CoAu2AgIn (space group P3m1)
functional: PBEsol+DMFT
largest lasting moment of a d shell in the paramagnet: 1.014 μB
largest instantaneous moment of a d shell: 1.619 μB
mass enhancement of the quasiparticles: 2.568

NbCo2 (space group P63/mmc), +1.6% biaxial strain in the (0001) plane, other dimensions held
functional: PBEsol+DMFT
largest lasting moment of a d shell in the paramagnet: 0.376 μB
largest instantaneous moment of a d shell: 1.758 μB
mass enhancement of the quasiparticles: 1.460

beta-Co2P2O7
functional: PBEsol+DMFT
largest lasting moment of a d shell in the paramagnet: 2.914 μB
largest instantaneous moment of a d shell: 2.929 μB

Cs2MoBr5I (space group I4mm)
functional: PBEsol+DMFT
largest lasting moment of a d shell in the paramagnet: 1.938 μB
largest instantaneous moment of a d shell: 2.363 μB

CaCoS2O8 (space group C2/m), +1% uniaxial strain along [100]
functional: PBEsol+DMFT
largest lasting moment of a d shell in the paramagnet: 2.886 μB
largest instantaneous moment of a d shell: 2.906 μB

Ti2WGe2 (space group P4/mbm)
functional: PBEsol+DMFT
largest lasting moment of a d shell in the paramagnet: 0.068 μB
largest instantaneous moment of a d shell: 1.611 μB
mass enhancement of the quasiparticles: 1.091

ZrVMo2N4 (zirconium vanadium molybdenum nitride) (space group P2/m, no. 10), P2/m chemical order, 67% hetero-pairs
functional: PBEsol+DMFT
largest lasting moment of a d shell in the paramagnet: 0.291 μB
largest instantaneous moment of a d shell: 1.734 μB
mass enhancement of the quasiparticles: 1.253

Co4Pd4Ni (space group I4/mmm)
functional: PBEsol+DMFT
largest lasting moment of a d shell in the paramagnet: 1.426 μB
largest instantaneous moment of a d shell: 1.831 μB
mass enhancement of the quasiparticles: 3.564

Cu3Ir4 (space group I4/mmm)
functional: PBEsol+DMFT
largest lasting moment of a d shell in the paramagnet: 0.011 μB
largest instantaneous moment of a d shell: 0.390 μB
mass enhancement of the quasiparticles: 1.001

Cr2MoTe6 (chromium molybdenum telluride) (space group C2/m, no. 12), in the V2MoTe6 lattice
functional: PBEsol+DMFT
largest lasting moment of a d shell in the paramagnet: 2.726 μB
largest instantaneous moment of a d shell: 3.119 μB

NiSi (space group Pmmn), +2.25% shear strain between [001] and [010]
functional: PBEsol+DMFT
largest lasting moment of a d shell in the paramagnet: 0.010 μB
largest instantaneous moment of a d shell: 0.968 μB
mass enhancement of the quasiparticles: 1.112

Sc2PdSb3 (space group P-4m2)
functional: PBEsol+DMFT
largest lasting moment of a d shell in the paramagnet: 0.006 μB
largest instantaneous moment of a d shell: 0.695 μB
mass enhancement of the quasiparticles: 1.004

La2TiNiO6 (space group R-3)
functional: PBEsol+DMFT
largest lasting moment of a d shell in the paramagnet: 1.837 μB
largest instantaneous moment of a d shell: 1.888 μB

AlB2-type NbB2, applied [11-20]–[0001] shear of +3%
functional: PBEsol+DMFT
largest lasting moment of a d shell in the paramagnet: 0.076 μB
largest instantaneous moment of a d shell: 1.678 μB
mass enhancement of the quasiparticles: 1.060

Ru2O3 (ruthenium oxide) (space group C2/m, no. 12), in the V2O3 lattice
functional: PBEsol+DMFT
largest lasting moment of a d shell in the paramagnet: 0.225 μB
largest instantaneous moment of a d shell: 1.435 μB
mass enhancement of the quasiparticles: 1.288

CrCo3S4 (chromium cobalt sulfide) (space group P-43m, no. 215), biaxially strained by -1% in the (001) plane
functional: PBEsol+DMFT
largest lasting moment of a d shell in the paramagnet: 0.423 μB
largest instantaneous moment of a d shell: 1.923 μB
mass enhancement of the quasiparticles: 1.572

VAsSiO (space group Pmma, no. 51), in the CrAsSiO lattice
functional: PBEsol+DMFT
largest lasting moment of a d shell in the paramagnet: 1.773 μB
largest instantaneous moment of a d shell: 2.387 μB

Ru-Al compound RuAl2 (space group Fddd, no. 70), biaxially strained by -1% in the (001) plane
functional: PBEsol+DMFT
largest lasting moment of a d shell in the paramagnet: 0.020 μB
largest instantaneous moment of a d shell: 1.399 μB

TiSnPtSe6 (titanium tin platinum selenide) (space group P312, no. 149)
functional: PBEsol+DMFT
largest lasting moment of a d shell in the paramagnet: 0.000 μB
largest instantaneous moment of a d shell: 1.420 μB

Mg-Ir-Ni-Ga compound MgIrNiGa (space group F-43m, no. 216)
functional: PBEsol+DMFT
largest lasting moment of a d shell in the paramagnet: 0.095 μB
largest instantaneous moment of a d shell: 0.938 μB
mass enhancement of the quasiparticles: 1.214

Li-Ru-Ni-Ga compound LiRuNiGa (space group F-43m, no. 216)
functional: PBEsol+DMFT
largest lasting moment of a d shell in the paramagnet: 0.188 μB
largest instantaneous moment of a d shell: 1.441 μB
mass enhancement of the quasiparticles: 1.338

Ta-Ti compound TaTi2 (space group Fd-3m, no. 227)
functional: PBEsol+DMFT
largest lasting moment of a d shell in the paramagnet: 0.319 μB
largest instantaneous moment of a d shell: 1.665 μB
mass enhancement of the quasiparticles: 1.195

V2CO (space group P63/mmc, no. 194)
functional: PBEsol+DMFT
largest lasting moment of a d shell in the paramagnet: 0.194 μB
largest instantaneous moment of a d shell: 1.764 μB
mass enhancement of the quasiparticles: 1.333

W2Ru (space group Cmcm)
functional: PBEsol+DMFT
largest lasting moment of a d shell in the paramagnet: 0.076 μB
largest instantaneous moment of a d shell: 1.536 μB
mass enhancement of the quasiparticles: 1.064